Sr2CdAsSb [Cmc21], Se substituting for Sb, 1 in 6 by HSE (remark: doubtful) → substitution energy -0.47 eV
W$_2$TiMoS$_8$ [Pmm2], $\mathrm{P_{S}}$ (next to 2 Mo and 1 W), 1 in 32 by GGA-PBEsol (remark: doubtful: it includes the strain energy of another functional's geometry) → substitution energy 1.78 eV
TaW$_3$ [P4/mmm], $\mathrm{Mo_{W}}$ (next to 8 W), 1 in 24 by N12 (remark: doubtful: it includes the strain energy of another functional's geometry) → substitution energy 0.04 eV
MoN [P6$_3$/mmc], $\mathrm{Au_{Mo}}$ (site 2 of 2), 1 in 16 by N12 (remark: doubtful: it includes the strain energy of another functional's geometry) → substitution energy 5.72 eV
stannite Cu2CdGeSe4 [I-42m], Na substituting for Ge, 1 in 4 by N12 → substitution energy 1.30 eV
HfZr$_3$NbN$_5$ [Cm], $\mathrm{C_{N}}$ (site 5 of 5), 1 in 15 by GGA-PBEsol (remark: doubtful) → substitution energy 1.35 eV
HfZrTiPdNi$_3$As$_4$ [P1], $\mathrm{P_{As}}$ (5-fold site), 1 in 12 by SOGGA (remark: doubtful: it includes the strain energy of another functional's geometry) → substitution energy -0.52 eV
BaRu$_2$AsP [I4mm], $\mathrm{Pb_{As}}$, 1 in 5 by r²SCAN+rVV10 → substitution energy 2.20 eV